one-shot HSE06 on r2SCAN+rVV10 orbitals and geometries predicts that a free-standing (111) film of 5 cation layers cut from cubic P-43m ZrO2 (at -3% biaxial strain, bare, held to its symmetry) (remark: not checked against measurements; keeps its phase only while its symmetry is held) has a specific surface energy (mean of both faces, relative to the equally strained crystal) of 0.83 J m⁻² and an energy difference ΔE relative to the undeformed monoclinic (P21/c) bulk crystal of 388.3 meV per cation. r2SCAN on r2SCAN+rVV10 geometries gives a free-standing (-101) film of 8 cation layers cut from monoclinic (P21/c) Hf0.5Zr0.5O2 (Hf and Zr in alternate planes, at +1.5% biaxial strain, bare) (remark: not checked against measurements) a specific surface energy (mean of both faces, relative to the equally strained crystal) of 1.46 J m⁻², an energy difference ΔE relative to the undeformed monoclinic (P21/c) bulk crystal of 425.6 meV per cation, an energy of the equally strained parent crystal relative to the unstrained bulk monoclinic (P21/c) phase of 15.3 meV per cation and a magnitude of the vacuum-level offset between the two faces of 0.00 eV. r2SCAN+rVV10 predicts that an m-HfO2 (-111) slab in vacuum (P21/c, 3 cation layers) (pristine surfaces, 2D lattice optimized, areas of the initial as-cut cell) (remark: not checked against measurements) has a specific surface energy (mean of both faces) of 1.45 J m⁻², an E − E(bulk monoclinic P21/c) of 657.3 meV per cation and a magnitude of the vacuum-level offset between the two faces of 0.00 eV.